DFT results

Formula; Space group; System; Theory; Remark; Result
WF6 adsorbed on bare Mo(110); -; coverage 0.89 per nm², intact; rev-vdW-DF2; "the same calculation in r2SCAN+rVV10 missed its lab check; partly dissociated, with a bond stretched by over 18%; at best metastable, as a reacted form is lower in r2SCAN+rVV10"; adsorption energy (negative if bound) -2.24 eV
amorphous InGaZnO4 of low density (4.75 g/cm³); -; "O atom (bonded to 1 In, 1 Ga and 2 Zn; 3.39 Å from the defect) at an O vacancy holding two H (charge 0; as two H on metals; the missing O was bonded to 1 Ga and 2 Zn; nearest metals Ga at 1.8 Å, Zn at 2.0 Å, Zn at 2.8 Å, In at 2.9 Å and Ga at 3.7 Å)"; DFT (r2SCAN); "such values missed their lab check; a learned potential made the glass"; "quadrupole coupling C_Q of ¹⁷O 2.92 MHz; field-gradient asymmetry η 0.41"
H-elimination step cyclo[C(O)CCHCHCHCHCHCH]* → cyclo[C(O)CCCHCHCHCHCH]* + H* on an Cu(111) slab; -; -; harmonic transition-state theory on RPBE//rev-vdW-DF2; -; "log10 of the forward rate constant in s⁻¹ (200 °C) 1.9; log10 of the forward rate constant in s⁻¹ (300 °C) 4.0; log10 of the forward rate constant in s⁻¹ (400 °C) 5.5; log10 of the backward rate constant in s⁻¹ (300 °C, per site at unit coverages) 7.3"
second transition state in the aqueous cleavage of the Si-Si bond of SiH(OSiH3)2-SiH3 (a cluster model of silicon's native oxide) by OH⁻; -; "3 further explicit waters, etchant at 1 mol/L, associative path; at this point: Si-Si breaks"; ωB97M-V/SMD//B3LYP-D4; -; "Si-Si Wiberg bond order (bond to the leaving group) 0.36; intrinsic atomic orbital charge on the central Si 1.53 e; intrinsic atomic orbital charge on the leaving Si -0.17 e"
Te-alloyed polar Pca2₁ Hf0.5Zr0.5O2 with Te on 3.12% of cation sites; -; σ = 0, Zr16Hf15TeO64 SQS (one configuration), monodomain, direction 1 = longest axis, direction 3 = +P defined from the fluorite structure; DFT (PBEsol); not checked against measurements; "elastic constant C11 371 GPa; elastic constant C22 378 GPa; elastic constant C33 368 GPa; elastic constant C23 127 GPa; elastic constant C13 115 GPa; elastic constant C12 149 GPa"
splitting of COOH* into CO* and OH* on the Mo5Si3(110) surface with silicon as the outermost layer; -; -; harmonic transition-state theory on optB88-vdW//rev-vdW-DF2; the same calculation in rev-vdW-DF2 missed its lab check on barriers; "log10 of the forward rate constant in s⁻¹ (200 °C) 9.7; log10 of the forward rate constant in s⁻¹ (300 °C) 10.4; log10 of the forward rate constant in s⁻¹ (400 °C) 10.8; log10 of the backward rate constant in s⁻¹ (300 °C, per site at unit coverages) 0.0"
the reaction Ru(C6H6)(chd)* → Ru(C6H6)* + chd* on Ru(10-15); -; chd: 1,3-cyclohexadiene; RPBE//rev-vdW-DF2; "the barrier may be too low, as DFT didn't follow the whole path; DFT didn't follow the whole path"; "activation barrier from the adsorbed reactant 0.39 eV; energy of the transition state relative to the gas-phase reactant -0.64 eV"
polar Pca2₁ phase of Hf0.5Zr0.5O2 with 6.25 cat.% La and compensating vacancies on 1.56% of O sites; -; (111) film, -3% biaxial strain, one Hf15Zr15La2O63 SQS; DFT (PBEsol); not checked against measurements; "lattice constant a 5.204 Å; lattice constant b 5.027 Å; lattice constant c 5.085 Å"
Ir(111), with a quarter layer of O in fcc hollows (2×2); -; O atom (bonded to O, and to 2 Ir of the surface) of intact adsorbed O2, coverage 0.98 per nm²; RPBE ΔSCF on r2SCAN+rVV10 geometries; not checked against measurements; core-level O 1s binding-energy shift (relative to O bonded to 2 H in gaseous H2O, after adding the adsorbate-free surface's work function) -3.06 eV
aqueous cleavage of the Si-H bond of Si(OSiH3)3-H (a cluster model of silicon's native oxide) by HF2⁻ with NH4⁺; -; 3 additional explicit water molecules, 1 M preassociated etchant, associative pathway; ωB97M-V/SMD//B3LYP-D4; this method missed its lab check; "Gibbs energy of the reactant complex relative to the separated reactants (25 °C) 34.8 kJ/mol; Gibbs energy of the first transition state relative to the separated reactants (Si-F forms, 25 °C) 52.4 kJ/mol; Gibbs energy of the intermediate relative to the separated reactants (adduct, 25 °C) 35.5 kJ/mol; Gibbs energy of the second transition state relative to the separated reactants (Si-F forms, Si-H breaks and H transfer, 25 °C) 78.7 kJ/mol; Gibbs energy of the product complex relative to the separated reactants (25 °C) -85.3 kJ/mol"
gas-phase dissociative electron attachment e⁻ + Zn(OH)(Me-amd) → Zn(OH) + Me-amd⁻; -; Me-amd: N,N'-dimethylacetamidinato; B2GP-PLYP-D3(BJ)//ωB97X-D3(BJ); not checked against measurements; thermochemical threshold energy at 0 K 1.98 eV
cubic W; Im-3m; [100] tensile test at a constant confining pressure of 4 GPa, other stresses relaxed, stress and strain measured from the hydrostatically compressed state; DFT (r2SCAN); -; "distance between the W-W neighbours that the load stretches most (at 12.5% tensile strain) 3.549 Å; distance between the W-W neighbours that the load stretches most (at 15% tensile strain) 3.627 Å; distance between the W-W neighbours that the load stretches most (at 17.5% tensile strain) 3.706 Å; distance between the W-W neighbours that the load stretches most (at 20% tensile strain) 3.785 Å"